Computed values

Calculations on the H-Si pair (H_i–Si_Ga) in wurtzite GaN (charge state 0) with r2SCAN (remark: such values missed their lab check, which had only other elements) yield an initial-state EB(defective) − EB(pristine) for Ga 2p, averaged over 2 atoms 2.3 Å from the defect center of -0.06 eV, an initial-state EB(defective) − EB(pristine) for Ga 2p, averaged over 2 atoms 2.7 Å from the defect center of 0.16 eV, an initial-state EB(defective) − EB(pristine) for Ga 2p, averaged over 2 atoms 3.4 Å from the defect center of 0.06 eV, an initial-state ΔBE(Ga 2p) vs. defect-free crystal (single atom at r = 3.5 Å from defect center) of 0.00 eV and an initial-state EB(defective) − EB(pristine) for Ga 2p, averaged over 3 atoms 4.0 Å from the defect center of 0.12 eV.

Calculations on an As atom occupying a Ga lattice site in monoclinic Ga2O3 (Ga site (4 × O, 1.84–1.87 Å), q = +2) with r2SCAN (remark: such values missed their lab check, which had only other elements) yield an initial-state EB(defective) − EB(pristine) for Ga 2p, averaged over 2 atoms 3.1 Å from the defect center of 1.02 eV, an initial-state ΔBE(Ga 2p) vs. defect-free crystal (single atom at r = 3.3 Å from defect center) of 0.72 eV and an initial-state EB(defective) − EB(pristine) for Ga 2p, averaged over 2 atoms 3.4 Å from the defect center of 0.85 eV.